Computed values

## Co2Ni [Pnma, no. 62], H in an interstitial position (H_i)
r2SCAN meta-GGA results
binding energy of one added H atom: -0.23 eV
volume that one added H atom takes up: 2.2 Å³
change of the cell's net moment with one H atom added: -0.50 μB

## Ni3Ga2Ge [P2_12_12_1, no. 19]
r2SCAN meta-GGA results
volume: 12.3 Å³ per atom